Simulation summary

We ran HISS+SOC on the (100) facet of MgY2Cu2 (space group P4/mbm) (d_slab = 7.6 Å) (remark: doubtful) and found that its density of states within about 0.2 eV of the Fermi level is 0.648 states/eV per atom.

We ran optB88-vdW on the (100) facet of Pt2CuAl (space group I4/mmm) (d_slab = 8.0 Å) and found that its density of states within about 0.2 eV of the Fermi level is 0.453 states/eV per atom.

We ran LDA on the (100) facet of IrSn4 (space group P4/nbm) (d_slab = 6.3 Å) and found that its density of states within about 0.2 eV of the Fermi level is 0.541 states/eV per atom.

When LuPdAl (space group P-62m) is calculated with HSE06 (remark: doubtful), the density of states within about 0.2 eV of the Fermi level is 0.493 states/eV per atom.

When a (10-10) surface slab of GdPt2In (with a thickness of about 8 Å) is calculated with r²SCAN, the density of states within about 0.2 eV of the Fermi level is 0.466 states/eV per atom, the spin polarisation near the Fermi level is 1.64 % and the largest spin moment on one atom is 6.882 μB.

We ran WC on the (101) facet of La6Sn3O2 (space group I4/mmm) (d_slab = 9.5 Å) and found that its density of states within about 0.2 eV of the Fermi level is 0.812 states/eV per atom.

We ran PBEsol on MgPdAu6 (space group Fmmm) and found that its density of states within about 0.2 eV of the Fermi level is 0.310 states/eV per atom, its shear modulus (Hill average) is 36.34 GPa, its Young's modulus (Hill average) is 101.2 GPa, its Poisson's ratio (Hill average) is 0.393, its longitudinal speed of sound in a polycrystal is 3.547 km/s and its transverse speed of sound in a polycrystal is 1.489 km/s.

When Sc2ZrIn (space group I4/mmm) is calculated with r²SCAN, the density of states within about 0.2 eV of the Fermi level is 1.327 states/eV per atom and the mean Fermi velocity is 2.195 10⁵ m/s.

We ran HSE06 on a (110) surface slab of Sr2Sn2Bi (approximately 9 Å thick, indexed in the ordered unit cell, with In on the outermost Sn sites) and found that its density of states within about 0.2 eV of the Fermi level is 0.475 states/eV per atom.

When the (100) facet of V5Ru2 (space group C2/m) (d_slab = 13.9 Å) is calculated with r²SCAN, the density of states within about 0.2 eV of the Fermi level is 0.872 states/eV per atom.

We ran HISS on the (10-10) surface of Sc4RhPd2Ag (space group R-3m) (6.7 Å film) and found that its density of states within about 0.2 eV of the Fermi level is 0.546 states/eV per atom.

When BaPtAuBi2 (space group P21/m) is calculated with OFR2, the density of states within about 0.2 eV of the Fermi level is 0.381 states/eV per atom.

We ran LDA on Cr3Mn4 (space group I4/mmm) and found that its density of states within about 0.2 eV of the Fermi level is 1.364 states/eV per atom.

We ran LDA on Zr3IrNi2Zn3 (space group P-62m) and found that its density of states within about 0.2 eV of the Fermi level is 0.759 states/eV per atom.

We ran HSE06 on Sc5IrIn4 (space group P4/mmm) (remark: doubtful) and found that its density of states within about 0.2 eV of the Fermi level is 0.346 states/eV per atom.

When Pt8Sb (space group I4/mmm) is calculated with SCAN+rVV10, the density of states within about 0.2 eV of the Fermi level is 0.985 states/eV per atom.

We ran r²SCAN on the (100) facet of Zr2Co2Al (space group Immm) (d_slab = 8.0 Å) and found that its density of states within about 0.2 eV of the Fermi level is 0.944 states/eV per atom.

When the (11-20) facet of BaCuSi (space group P-6m2) (d_slab = 8.2 Å) is calculated with TM, the density of states within about 0.2 eV of the Fermi level is 0.753 states/eV per atom.

When the (110) facet of Ni5CuAl4 (space group P4/mmm) (d_slab = 4.1 Å) is calculated with HSE06, the density of states within about 0.2 eV of the Fermi level is 0.423 states/eV per atom.

When ScAgGe (space group P-62m) is calculated with r²SCAN, the density of states within about 0.2 eV of the Fermi level is 0.155 states/eV per atom.

We ran PBEsol on the (110) facet of Hf5Zn (space group P4/mmm) (d_slab = 4.4 Å) and found that its density of states within about 0.2 eV of the Fermi level is 1.263 states/eV per atom.

When the (100) surface of SrRh2SiAs (space group I4mm) (6.2 Å film) is calculated with r2SCAN+D3(BJ), the density of states within about 0.2 eV of the Fermi level is 0.475 states/eV per atom.

When the (110) facet of Mo3Cr4 (space group I4/mmm) (d_slab = 8.4 Å) is calculated with HSE06, the density of states within about 0.2 eV of the Fermi level is 0.617 states/eV per atom.

When a (110) surface slab of YScCu (with a thickness of about 12 Å, orientation given in the ordered crystal's own axes) is calculated with BLYP, the density of states within about 0.2 eV of the Fermi level is 1.396 states/eV per atom.

When the (100) facet of BiSb3Te6 (space group Imm2) (d_slab = 6.5 Å) is calculated with SCAN+rVV10 (remark: doubtful), the density of states within about 0.2 eV of the Fermi level is 0.372 states/eV per atom.

When the (101) surface of Y4Sc3 (space group I4/mmm) (6.8 Å film) is calculated with r²SCAN, the density of states within about 0.2 eV of the Fermi level is 1.902 states/eV per atom.

We ran PBEsol on the (110) facet of WCr8 (space group I4/mmm) (d_slab = 6.1 Å) and found that its density of states within about 0.2 eV of the Fermi level is 1.196 states/eV per atom.

We ran r²SCAN on the (100) facet of Ni8SnAs2 (space group P-1) (d_slab = 4.1 Å) and found that its density of states within about 0.2 eV of the Fermi level is 0.833 states/eV per atom.

We ran HSE06 on TiCrC (space group R3m) and found that its density of states within about 0.2 eV of the Fermi level is 0.548 states/eV per atom and its mean Fermi velocity is 3.175 10⁵ m/s.

We ran HSE06 on Ga4N2PAs (space group Cm) and found that its density of states within about 0.2 eV of the Fermi level is 0.065 states/eV per atom.

We ran PBEsol on Zr4RuAlC2 (space group P-6m2) and found that its density of states within about 0.2 eV of the Fermi level is 0.616 states/eV per atom, its shear modulus (Hill average) is 85.48 GPa, its Young's modulus (Hill average) is 216.3 GPa, its elastic constant C11 is 276.0 GPa, its elastic constant C12 is 76.53 GPa and its elastic constant C13 is 104.2 GPa.

When the (10-10) facet of CoPt2Ni3 (space group P-3m1) (d_slab = 4.6 Å) is calculated with PBEsol, the density of states within about 0.2 eV of the Fermi level is 1.623 states/eV per atom, the spin polarisation near the Fermi level is -67.78 % and the largest spin moment on one atom is 2.014 μB.